Computed values

## AlTa2C in P6_3/mmc, #194, vacancy-mediated migration of cadmium, on Al's site, paired with a vacancy of Al
DFT-r2SCAN results
remark: this method missed its lab check; diffusion in real samples may be far faster
Ea for diffusion, equilibrium cv, vs. bulk Al: 3.67 eV

## bare β-Ga2O3(010), surface Ga atom (bonded to 3 O, and to C of the adsorbate; 0.1 Å above the adsorbate-free surface's top heavy atom) beside intact adsorbed acetylacetone (enol), coverage 0.73 per nm²
HSE06 ΔSCF on r²SCAN+rVV10 geometries results
remark: its lab check passed, but had no case like this; the surface is metastable, as it has a lower form; its calibration, in a metal, may not carry over; at best metastable, as a reacted form is lower; a bond of the surface opens
Ga 2p3/2 core-level binding energy (CLBE, from the surface's pre-adsorption vacuum level, aligned to one measured peak): 1122.82 eV

## amorphous In-Zn oxide (In:Zn = 2:1), 96 O atoms, defect-free, quenched sample 7
LAK on r²SCAN geometries results
remark: such values missed their lab check; a learned potential made the glass
all-site mean magnitude of C_Q (e²qQ/h) for ¹⁷O: 2.57 MHz
mean absolute ¹⁷O quadrupolar coupling constant C_Q over the 20 sites coordinated by 3 metal atoms: 3.76 MHz
mean absolute ¹⁷O quadrupolar coupling constant C_Q over the 76 sites coordinated by 4 metal atoms: 2.26 MHz

## amorphous 1:3:2 indium-gallium-zinc oxide, In atom (bonded to 4 O; to 5 O without the defect; 2.30 Å from the defect) at an O vacancy (charge +2; the missing O was bonded to 2 In, 1 Ga and 1 Zn; nearest metals Zn at 2.2 Å, In at 2.3 Å, In at 2.3 Å, Ga at 2.9 Å and Ga at 3.2 Å)
DFT-r2SCAN results
remark: not checked against measurements; a learned potential made the glass; without the cell's charged background, about 0.2 eV higher per unit of positive charge; with the core hole its sign may differ
ΔEB(In 1s, initial state) with respect to the pristine-film In average: 0.16 eV
initial-state ΔBE(In 1s) vs. the same atom without the defect: 0.41 eV

## bare Co(0001) surface, surface Co atom (bonded to 9 Co, and to Hf of the adsorbate; 0.1 Å below the adsorbate-free surface's top heavy atom; one of 2 alike) beside intact adsorbed HfF4, coverage 1.19 per nm²
r²SCAN on r²SCAN+rVV10 geometries results
Bader charge on Co in the ground state: -0.23 e
atoms-in-molecules (AIM) charge on Co with the core vacancy present and its charge counted: -0.30 e
Co atomic spin moment (ground state): 1.74 μB
local spin moment of Co in the presence of the core hole: 0.45 μB

## α-AlF3(01-12) (CN = 5 site), ligand transfer F* + HCl → Cl* + HF, which hands Cl to a top Al atom (originally bonded to 5 F), 1.92 nm² cell
RPBE//r²SCAN+rVV10 results
remark: r2SCAN+rVV10 missed its lab check on barriers; no saddle was found; the ligand ends on another atom
intrinsic activation energy (relative to the adsorbed reactant): 0.78 eV

## alpha-alumina, zinc substituting for aluminum adjacent to a missing aluminum atom, charge -1, spin 3/2, about C1 symmetry, nucleus: O with 3 Al at 1.87 to 1.94 Å, with the most spin
DFT-HSE06 results
remark: the ground state is unsure
¹⁷O principal hyperfine coupling constant (smallest in magnitude): 24.2 MHz
intermediate-magnitude principal value of the ¹⁷O hyperfine tensor: 24.3 MHz
¹⁷O HFC principal value Aii (greatest in magnitude): -97.7 MHz
core spin-polarisation contribution to A_iso(¹⁷O): 34.0 MHz

## tantalum in Im-3m, #229, randomly placed Mg atoms on Ta sites, 3.0 per 100 lattice sites
DFT-PBEsol results
D_calc: 16.6 g/cc
(V − V_perfect)/V_perfect at equal number of lattice sites (uncertainty ≥ 0.5 pp): 0.3 %

## the reaction SiCl4* → SiCl3* + Cl* on Si-terminated CoSi2(111) precovered with 9.0 Cl per nm², 1.12 nm² cell
harmonic transition-state theory on r²SCAN+rVV10//rev-vdW-DF2 results
remark: the same calculation in rev-vdW-DF2 missed its lab check on clean surfaces' barriers; the barrier may be too high, as the path starts above the reactants' lowest state; the saddle has no imaginary mode on a rigid slab; the surface itself rearranges; the layer rearranges into a higher form than its reference, and a lower one may exist; may include a further rebuilding of the surface; the saddle is mainly another motion than the bond's breaking; may be too fast, as any rise to the separated fragments isn't counted
log10 of the probability of reaction per impinging gas molecule at 300 °C, provided the layer does not block it: -36.4

## gas-phase ion-pair formation e⁻ + Fe(chd)(CO)3 → Fe(chd)(CO)2⁻ + CO⁺ + e⁻, chd: 1,3-cyclohexadiene
r²SCAN-D4//ωB97X-D3(BJ) results
remark: not checked against measurements; the double hybrid and the other functionals disagree
thermochemical reaction threshold ΔE(0 K): 14.24 eV

## titanium disilicide in Cmcm, #63, diffusion of interstitial bromine, at rest Br takes a site of Si and pushes that atom out, at the highest saddle for diffusion within the (010) plane, Br next to 8 Si and 2 Ti, host Si displaced off the lattice sites
DFT-r2SCAN results
remark: rough, from a coarse k-mesh
Ω_rel: 34.9 Å^3

## hexagonal gallium nitride, boron substituting for gallium adjacent to a gallium self-interstitial, charge +1, Cs symmetry
RPBE at r²SCAN's lattice results
d(B–N) at the defect: 1.284 angstrom

## monoclinic (P21/c) Hf0.5Zr0.5O2 where Al and Gd occupy 3.12% and 3.12% of the cation sites and compensating vacancies occupy 1.56% of the O sites, stress-free, one quasi-random Hf15Zr15AlGdO63 cell
r²SCAN+rVV10 results
angle between the a and c axes of the monoclinic cell (β): 99.3 deg
volume per cation: 34.62 Å^3

## chlorinated monoclinic HfO2(-111), with 9.2 Cl per nm², reaction Hf(OH)* + Cl* + H2O(g) → Hf(OH)2* + HCl(g) at a top Hf atom (originally bonded to 4 O and 3 Cl), 1.31 nm² cell
RPBE//r²SCAN+rVV10 results
remark: not checked against measurements; a state may be metastable; includes the strain of a crowded layer; may include a rearrangement of the surface
ΔE_rxn for the ligand-uptake step: -0.71 eV

## 4H-silicon carbide in P6_3mc, #186, nitrogen substituting for carbon adjacent to oxygen substituting for carbon, on the hexagonal site of C and the hexagonal site of C, net spin 0 μB at charge +3 and 1 μB at charge +2
DD-r²SCAN + one-dimensional multiphonon theory with HSE06 coupling results
remark: the pair isn't bound at some charges; one vibration describes it poorly; the repulsion is overstated; such values missed their lab check badly, and real capture can be far faster
direct nonradiative multiphonon hole capture cross section at T = 300 K, initial charge state +2: 7.5e-22 cm²

## SnO2 (P42/mnm) with As on 2.08% of the Sn sites (5.7×10²⁰ cm⁻³), periodic array of neutral dopants, at the undoped r2SCAN lattice, no spin-orbit coupling
LAK on r²SCAN geometries results
remark: not checked against measurements
Fermi level position above the CBM (pristine host, same electron density, compensating jellium): 0.862 eV